DFT results

* RuSi2Zr6 (space group No. 189): BLYP E_f -0.52 eV per atom
* In6Pd5 (space group No. 12), Au_Pd (site 3 of 3), site fraction 1/15: SG4 DOS within ~0.4 eV of E_F 0.337 states/eV per atom
* Ti4N2AsSb (space group P-6m2), Se substituting for N, 1 in 8: DFT (r2SCAN) length of lattice vector a 3.297 angstrom, cell length c 12.15 angstrom, average nearest-neighbor distance at the 6-coordinate dopant site 2.430 angstrom, change in cell volume per atom 4.305 %
* ordered Hf0.25Zr0.75 (space group No. 25), neutral Zr_Hf, 32-site supercell, μ_Hf at the Hf-rich limit: MACE-MPA-0 (machine-learned potential) E_form -0.02 eV
* PdPtSc2 (space group No. 225), (1 1 0) facet, thickness t = 6.9 Å: DFT (r2SCAN) DOS within ~0.2 eV of E_F 0.715 states/eV per atom
* Sc2Se3 (scandium(III) selenide) (space group No. 11), (0 1 0) facet, thickness t = 5.7 Å: DFT (LDA) calculated minimum vertical band gap 1.149 eV; vs experiment: bulk Sc2Se3 (Fddd): band gap = 2.13 eV
* Fe4Ge2Yb (space group No. 136), (1 0 0) facet, thickness t = 7.1 Å: PBEsol+SOC work function Φ 4.50 eV
* Ba2LaN2 (space group No. 12): DFT (LDA) DOS within ~0.4 eV of E_F 0.353 states/eV per atom
* InSiTe3, P substituting for Si in a sheet, 1 in 6: hybrid DFT (HSE06) work function Φ 4.49 eV
* Ag8AsPSb (space group No. 5): DFT (r2SCAN) mass density 8.526 g/cc, average nearest-neighbor distance 2.623 angstrom, length of lattice vector a 8.057 angstrom, unit cell dimension b 11.41 angstrom, cell length c 4.654 angstrom, angle β between the conventional lattice vectors a and c 96.97 °
* Mg5Zn (space group P4/mmm), neutral H interstitial, 54-atom cell, Zn-rich: DFT (LDA) (remark: doubtful: it includes the strain energy of another functional's geometry) E_form -0.20 eV
* Cd2Pb2SSe3 (space group No. 1), neutral O_i, 32-atom supercell: mBEEF calculated largest gap near E_F 1.656 eV, calculated occupied-unoccupied gap 1.656 eV
* P4Rh6Sc (space group No. 174), Ag_Rh (11-fold site), site fraction 1/18: optPBE-vdW (remark: doubtful: it includes the strain energy of another functional's geometry) substitutional energy 1.76 eV
* AlFe5Ti4 (space group No. 123): AM05 DOS within ~0.4 eV of E_F 0.679 states/eV per atom
* epsilon-iron, Ti_Fe, site fraction 1/36: PET-OMat-S (machine-learned potential) substitutional energy -0.06 eV
* AgAlO8Se2 (space group No. 12), S_Se, site fraction 1/8: r2SCAN+D3(BJ) (remark: doubtful: the cell isn't fully relaxed) calculated largest gap near E_F 2.543 eV, calculated occupied-unoccupied gap 2.543 eV
* CaGaPt (space group No. 187), (11-20) facet, thickness t = 6.4 Å: DFT-PBEsol work function Φ 3.65 eV
* In3PSb2 (space group No. 164): DFT-PBEsol frequency of the lowest Γ-point optical mode (negative values denote imaginary frequencies) 55.87 cm⁻¹
* Cs2OsCl6 (cesium hexachloroosmate) (space group No. 225), (1 1 0) facet, thickness t = 10.8 Å: DFT-PBEsol specific surface energy 0.11 J m-2
* Ca4Pd5Zr (space group No. 123), (1 0 1) facet, thickness t = 10.1 Å: mBEEF work function Φ 3.45 eV
* AlAsInP (space group No. 24), neutral V_P, 32-atom supercell: r2SCAN+D3(BJ)-ATM (remark: doubtful: the moment doesn't fit the electron count, so bands are partly filled on this k-mesh) total spin moment per cell 0.778 μ_B, highest spin moment of any atom 0.066 μ_B
* Al2Cu2Pd2TiZr (space group No. 115), W_Ti, site fraction 1/4: DFT (r2SCAN) length of lattice vector a 4.378 angstrom, cell length c 6.269 angstrom, average nearest-neighbor distance at the 8-coordinate dopant site 2.643 angstrom, change in cell volume per atom -0.058 %
* RhRu5, (100)-oriented film, ~12 Å thick ({10-11} of the parent hexagonal lattice), outermost Ru replaced by Co: DFT (r2SCAN) magnetic moment 0.31 μ_B/atom
* As2PPd8 (space group No. 12): DFT (r2SCAN) calculated band gap 0.00 eV